According to MS-PBEl, Au5Cu [P4/mmm] has a mean atomic volume of 16.1 A^3/atom.
At the BEEF-vdW level, orthorhombic MoPAs [Cmc2₁, no. 36] (biaxially strained by -0.75% in the (001) plane) shows a mean atomic volume of 15.9 A^3/atom.
According to PET-OMat-S (machine-learned potential), CaPd2Sn [R-3m] has a mean atomic volume of 21.5 A^3/atom.
According to AM05, trigonal GeSi₁₀C [P3m1, no. 156] has a mean atomic volume of 18.6 A^3/atom.
At the HISS level, orthorhombic Cu₂ZnSnS₂Te₂ [Fmm2, no. 42] (under 4 GPa pressure) shows a mean atomic volume of 22.7 A^3/atom.
At the DFT (r2SCAN) level, tetragonal Cu₂GaBS₄ [I4̄, no. 82] shows a mean atomic volume of 16.3 A^3/atom.
According to MACE-MPA-0 (machine-learned potential), hexagonal Ti₄AuAsC₂ [P6̄m2, no. 187] has a mean atomic volume of 13.6 A^3/atom.
According to DFT (LDA), rhombohedral ordered Mg₀.₄Hg₀.₂Zn₀.₄Te [R3m, no. 160] (under 1 GPa pressure) has a mean atomic volume of 30.6 A^3/atom.